Computed values

A tungsten atom occupying an indium lattice site paired with the zinc vacancy in ZnGaInO₄ (P2/m) (Ga and Zn ordered in rows, charge +2, spin 1/2, on the In site with 6 O at a mean 2.19 Å, about C1 symmetry, nucleus: O with 2 Ga at 1.86 to 2.18 Å and 2 Zn at 2.01 to 2.02 Å, 2.55 Å from the atom with the most spin) was studied in HSE06 (remark: not fully relaxed), where its p-projected spin magnetization within the atom's PAW sphere equals 0.074 electrons.
An N atom (bonded to 2 C and Si, and to Ru of the surface; one of 2 alike) of intact adsorbed SiMe2(NMe2)2 on bare RuAl(110) (coverage 1.00 per nm²) was studied in RPBE ΔSCF on r²SCAN+rVV10 geometries (remark: not checked against measurements; the hole is probably overscreened in this small cell), where its vacuum-referenced N 1s binding-energy shift (work function of the adsorbate-free surface added) vs. gas-phase SiMe2(NMe2)2 (N bonded to 2 C and Si) equals 0.63 eV.
wurtzite Zn0.67Mg0.33O with Hf on 4.17% of the cation sites and compensating vacancies on 4.17% of the cation sites (stress-free, one quasi-random Zn28Mg16Hf2O48 cell) was studied in r²SCAN+rVV10, where its ECN(Zn) equals 4.0, its average bond length l_av of Zn equals 1.970 Å, its ECN(Mg) equals 4.0, its average bond length l_av of Mg equals 1.972 Å, its ECN(Hf) equals 4.7 and its average bond length l_av of Hf equals 2.023 Å.
Al on Si's site in ZrSi2 (Cmcm) (the 4c Si site whose nearest neighbor is Si at 2.60 Å) was studied in PBEsol (remark: not checked against measurements), where its ΔE_f relative to the most stable Al site (Zr-rich limit set by E_f = 0 for a native defect) equals 0.00 eV, its ΔE_f relative to the most stable Al site (Si-rich limit set by E_f = 0 for a native defect) equals 0.45 eV and its formation energy relative to the most stable Al site, at the midpoint of the chemical potential range equals 0.00 eV.
[Co(C₂F₃O₂)(H₂O)₅]⁺(aq) (octahedral, quartet, ligand bound by 1 carboxyl O; ligand, in any protonation state: trifluoroacetate) was studied in B3LYP-D4/C-PCM with no outer waters, where its maximum harmonic vibrational wavenumber equals 3828 cm^-1.
the gas-phase dissociation NbMe5⁺ → NbMe4 + CH3⁺ was studied in ωB97M-V//ωB97X-D3(BJ) (remark: not checked against measurements), where its dissociation energy D_0 equals 3.76 eV.
the gas-phase reaction SiMe(OMe)3 → SiHMe(OMe)2 + HCHO was studied in transition-state theory on CCSD(T)//PBE0-D3(BJ) (remark: not checked against measurements), where its decadic logarithm of k∞ in s⁻¹ at a temperature of 200 °C equals -22.2, its decadic logarithm of k∞ in s⁻¹ at a temperature of 300 °C equals -16.1 and its decadic logarithm of k∞ in s⁻¹ at a temperature of 400 °C equals -11.8.
the gas-phase dissociative electron attachment e⁻ + TaCl3(OtBu) → TaCl3⁻ + OtBu was studied in B2GP-PLYP-D3(BJ)//ωB97X-D3(BJ) (remark: not checked against measurements; a ground state's spin is unsure), where its thermochemical onset at 0 K equals 3.65 eV.
an unsupported 6-cation-layer slab model of the rutile (P42/mnm) GeO₂ (101) surface (-2% in-plane biaxial strain, unpassivated) was studied in one-shot HSE06 on r²SCAN+rVV10 orbitals and geometries (remark: this method missed its lab check; the k-mesh can miss a band edge), where its ionization energy from the bulk VBM averaged over both surfaces equals 8.96 eV.
Tetrakis(ethylmethylamido)hafnium adsorbed on a full inhibitor layer of acetic acid (bound by AcOH + NH2* → C2H3O2* + NH3; 4.3 per nm²), less one molecule per cell, on amorphous Si₃N₄ with surface densities of 4.3 NH₂ and 4.3 NH per nm² (1.16 nm² surface unit cell, gas-phase pressure of 10 Pa) was studied in transition-state theory on ωB97M-V//r²SCAN+rVV10 (remark: not checked against measurements; crowded by its periodic images; one patch of a glass that a learned potential made; the slab has a lower form; with estimated vibrations), where its log₁₀ of the equilibrium fractional surface coverage of the undissociated molecule at 250 °C, reactions excluded equals -5.9.
cluster of 4 Pd atoms on Cu(111) (most stable 3D or vertical isomer) was studied in r²SCAN+rVV10, where its minimum intra-cluster Pd-Pd bond length equals 2.61 Å, its distance to the nearest surface Cu atom equals 2.46 Å, its total Bader charge of the cluster equals -0.50 e, its net spin magnetization of the cluster by Hirshfeld partitioning equals 0.0 μ_B and its E_adh (vs. isolated cluster at its as-adsorbed geometry, positive if bound) equals 6.80 eV.
Within r²SCAN, heavily doped GaAs (F-43m) with 3.12% substitution of As by Se ([Se] = 6.9×10²⁰ cm⁻³) (non-SOC calculation, ordered array of neutral impurities, host at its undoped r2SCAN lattice constants) (remark: the same calculation in HSE06 missed its lab check; the sampled k-points may miss some valleys) is found to have a height of the Fermi level above the valence band top of 1.651 eV, an absorption-edge blueshift of 0.776 eV, an electron optical effective mass of 0.204 m_e and a bare plasma energy of 2.15 eV.